compound & symmetry & case & theory & remark & result & observed \\
\hline
monoclinic Ga3Al2As4Sb & No. 8 & Pb incorporated on the Ga sublattice (site 1 of 3), site fraction 1/9 & HSE06 & doubtful: the step to a band edge, which was taken from another method's bands, may not hold here & calculated electronic gap between occupied and empty levels 0.000 eV & - \\
(100) rutile TiO2 surface & - & 11.5 Å thick & HSE06 & - & conduction band minimum below the vacuum level 5.0 eV & TiO2 (rutile, P42/mnm): electron affinity = 4 eV \\